Calculated properties

[r2SCAN+SOC] Pt9TaHf2 (P4/mmm), neutral Pt-site vacancy (V_Pt) (site 2 of 4), pure-element reservoirs, 24-atom supercell (remark: doubtful: it includes the strain energy of another functional's geometry): defect formation energy = 1.89 eV
[PET-MAD-S 1.6 (machine-learned potential)] Au4In2Sb (P21/m), neutral In vacancy (8-fold site), 28-atom cell, from the pure elements: defect formation energy = 1.17 eV
[MACE-MPA-0 (machine-learned potential)] TiNbZn2 (P4/mmm), neutral Ti vacancy, 32-atom cell, from the pure elements: defect formation energy = 2.36 eV
[DFT (r2SCAN)] VTi2HfN4 (P4mm), neutral N-site vacancy (v_N) (next to 4 Hf, 1 Ti and 1 V), pure-element reservoirs, 32-atom supercell (remark: doubtful: the cells may be in different spin or electronic states, so their differences needn't come from the stated change): defect formation energy = 3.43 eV
[hybrid DFT (HSE06)] SnSc2Mg (P4/mmm), neutral B interstitial (B_i), pure-element reservoirs, 32-atom supercell (remark: doubtful: it includes the strain energy of another functional's geometry): defect formation energy = 0.82 eV
[SCAN+rVV10] ordered Hf0.5Zr0.5SnS4 (P2/m), neutral Cu interstitial (Cu_i), pure-element reservoirs, 24-atom supercell (remark: doubtful: it includes the strain energy of another functional's geometry): defect formation energy = -0.45 eV
[r2SCAN+D3(BJ)] P (Amm2), neutral P vacancy (V_P) (site 4 of 4), pure-element reservoirs, 24-atom supercell: defect formation energy = 1.80 eV
[PET-OMat-S (machine-learned potential)] Li5CrCl8 (Cmmm), neutral Cl vacancy (next to 5 Li), 28-atom cell, from the pure elements: defect formation energy = 2.65 eV
[DFT (LDA)] Al4Ga4N7As (Cm), neutral Ga-site vacancy (V_Ga) (site 1 of 4), pure-element reservoirs, 32-atom supercell (remark: doubtful: it includes the strain energy of another functional's geometry): defect formation energy = 0.56 eV
[DFT-PBEsol] AlTi2C (R-3m), neutral N interstitial (N_i), pure-element reservoirs, 28-atom supercell: defect formation energy = -1.37 eV
[GAM] MnCuBr6 (C2/m), neutral Br-site vacancy (V_Br) (site 2 of 2), pure-element reservoirs, 24-atom supercell (remark: doubtful: it includes the strain energy of another functional's geometry): defect formation energy = -0.31 eV
[PET-OMat-S (machine-learned potential)] RuAg2Br6, neutral Ag-site vacancy (V_Ag) in a sheet, pure-element reservoirs, 36-atom supercell: defect formation energy = 0.75 eV
[r2SCAN+rVV10] Al3CoTa2 (P63/mmc), neutral Al-site vacancy (V_Al), pure-element reservoirs, 36-atom supercell: defect formation energy = 3.31 eV
[DFT (r2SCAN)] GaMnCu2Se4 (I-42m), neutral Ga-site vacancy (V_Ga), pure-element reservoirs, 32-atom supercell: defect formation energy = 3.15 eV
[PET-OMat-S (machine-learned potential)] Ni2Pd4Ge2Si (Amm2), neutral Pd on the Si site (Pd_Si), pure-element reservoirs, 36-atom supercell: defect formation energy = 3.43 eV
[TPSS] Mo5VTi2N4 (Pmm2), neutral Ti-site vacancy (v_Ti) (site 2 of 2), pure-element reservoirs, 24-atom supercell (remark: doubtful: it includes the strain energy of another functional's geometry): defect formation energy = 3.75 eV